Q: What does PET-OMat-S (machine-learned potential) give for niggliite (PtSn) (ε$_{biax}$ = -0.75% in the (0001) plane) (remark: without LO-TO splitting)?
A: The highest zone-center phonon is 177 cm-1.

Task: estimate the r2SCAN result for rhombohedral Cd$_4$S$_2$SeTe in R3m, No. 160 (+1.5% strain applied along the [1-100] axis) (remark: without LO-TO splitting).
Answer: highest zone-center phonon 286 cm-1